Calculated properties

formula & symmetry & functional & result \\
\hline
FrRaNbSe$_4$ & P2$_1$/m, #11 & r2SCAN+rVV10 & Nb 4d orbital occupancy per atom 4.0; Se 4p orbital occupancy per atom 4.8; Se 4p-band center vs. VBM (occupied states) -1.65 eV \\
HfVBr$_6$ & P-31m, #162 & r2SCAN+U+rVV10 & calculated smallest direct gap 2.11 eV; calculated band gap including spin-orbit coupling 2.05 eV \\
Ce$_4$OS$_6$ & P6$_3$mc, #186 & r2SCAN meta-GGA & unscreened plasma frequency 0.29 eV; Fermi-surface rms average of v$_F$ 0.21 ×10⁵ m/s; λ × ρ$_0$ 153 ×10⁻¹⁶ Ω m²; lowest Drude plasma frequency 0.16 eV; ω$_p$,max 0.46 eV; electrical resistivity times electron mean free path (ρ·λ) for transport along the best axis 74.0 ×10⁻¹⁶ Ω m² \\
Ra$_2$Mg(BO$_3$)$_2$ & R-3m, #166 & r2SCAN shifted to the HSE06 gap & direct optical absorption onset E$_{onset}$ at 1 μm⁻¹ 6.53 eV; calculated excess of the optical onset over the energy gap 0.46 eV; direct optical absorption onset E$_{onset}$ at 10 μm⁻¹ 7.64 eV; direct-transition absorption coefficient α(589 nm) 0.00 per μm; ideal solar cell efficiency η (thickness L = 0.5 μm, direct absorption) 0.0 % \\
NiPd$_4$Ag & P4/mmm, #123 & r2SCAN meta-GGA & Ni atomic magnetic moment μ(Ni) 1.11 μ_B \\
RbNa2SbS4 & I-42m & r2SCAN with spin–orbit coupling & SOC-corrected r2SCAN band gap 2.74 eV \\
BaHg2F8 & C2 & r2SCAN meta-GGA & Hg–F nearest-neighbor distance 2.06 Å; Ba–F nearest-neighbor distance 2.69 Å \\
FeCo$_2$Pt$_6$ & C2/m, #12 & r2SCAN meta-GGA & ΔE$_f$ -0.18 eV atom⁻¹ \\
Pd$_2$PtSb$_4$ & C2/m, #12 & r2SCAN meta-GGA & worst-axis ρ$_{0λ}$ 28.6 ×10⁻¹⁶ Ω m² \\
ThPt2Si2 & P4/nmm & r2SCAN meta-GGA & unscreened Drude plasma energy 4.09 eV; lowest of the three principal unscreened plasma energies 2.35 eV; lowest plasmon energy 17.76 eV; solar absorptivity of the opaque material 49 %; visible light transmittance of a 10 nm film 27 %; hyperbolic window width 0.00 eV \\
C4H7N3O2 & P21/c & r2SCAN+rVV10 & Bader partial charge averaged over C sites 0.89 e; Bader partial charge averaged over H sites 0.43 e; Bader partial charge averaged over O sites -1.27 e; Bader partial charge averaged over N sites -1.34 e \\
TiV2Se4 & Fdd2 & r2SCAN meta-GGA & average Bader volume of Ti 10.0 Å3; average Bader volume of V 11.3 Å3; average Bader volume of Se 27.1 Å3 \\
Ti$_2$SbS$_6$ & C2/m, #12 & r2SCAN+rVV10 & V/N 21.2 Å3/atom \\
La$_2$Cu$_3$Ga & Imm2, #44 & r2SCAN meta-GGA & DOS at E$_F$ 0.76 per eV per atom \\
YZr2Ga & Cmcm & r2SCAN meta-GGA & imaginary part of the dielectric constant due to interband transitions at 0.5 eV 77; imaginary part of the dielectric constant due to interband transitions at 0.75 eV 49; imaginary part of the dielectric constant due to interband transitions at 1 eV 45; imaginary part of the dielectric constant due to interband transitions at 1.25 eV 33; imaginary part of the dielectric constant due to interband transitions at 1.5 eV 22; imaginary part of the dielectric constant due to interband transitions at 2 eV 13 \\
Ba2PtZn3 & Fmmm & r2SCAN meta-GGA & incompressibility 40 GPa \\